DFT results

Calculations on Al1 Mo5 Ti4 [P4/mmm] with DFT (PBEsol) yield a computed E_g of 0.00 eV.

Calculations on MgLa2TiO6 [R-3] (on the lattice of MgLa2SnO6) with mBEEF yield a computed E_g of 3.67 eV.

With HSE06+D3(BJ), we obtain for C6H4BCl3N2Te [C2/m] a computed E_g of 1.92 eV.

With HSE06 hybrid DFT, we obtain for PbGeSeO6 [P312] a computed E_g of 3.37 eV.

Calculations on Br8 Pd4 Se1 Te3 [Cm] (fixed Pd₄Te₃SeI₈ cell) with HSE06+D3(BJ) yield a computed E_g of 1.33 eV.

Calculations on Cd1 Mg1 Se6 Zn4 [P3m1] (uniaxial [11̄00] strain of -2.25%, laterally clamped) with r2SCANh yield a computed E_g of 2.04 eV.

With GW (G0W0 from HSE06), we obtain for As1 Co4 O4 P3 [Cm] a computed E_g of 2.41 eV.

With HSE06+D3(BJ), we obtain for Pt1 S6 Se2 Sn3 [P3m1] a computed E_g of 1.03 eV.

Calculations on La2Hf2O5Se2 [I4/mmm] (-0.75% biaxial strain in the (001) plane) with TASK yield a computed E_g of 2.87 eV.

With HSE06 hybrid DFT, we obtain for Ge3 Ni5 Pd1 [Amm2] (remark: doubtful: it relaxed to a cell whose proportions differ from the given one's by over 8%) a computed E_g of 0.00 eV.

With HSE06 hybrid DFT, we obtain for As1 O8 Sc2 V1 [I4̄] (ε_[001] = -1%, uniaxial) a computed E_g of 4.27 eV.

Calculations on Au6 Nb1 Zn1 [P4/mmm] with HSE06 hybrid DFT yield a computed E_g of 0.00 eV.